Calculated properties

[r2SCAN+rVV10] amorphous HfAl2O5 network, reaction Hf-O + H2 → Hf-H + H-O of one molecule with one Hf-O bond, saddle-point configuration, typical Hf–O bond 2.11 Å, attacked Hf with 8 O, leaving O bonded to 2 Al and 1 Hf, angles to the bond 106° and 113° (remark: a learned potential made the glass; other bonds change too; the attacked bond doesn't fully break): Bader effective charge of the Hf being attacked = 2.59 e, Bader charge q(O) of the leaving atom = -1.48 e, Bader charge of the molecule's attacking hydrogen = -0.47 e, Bader charge of the transferred hydrogen = 0.49 e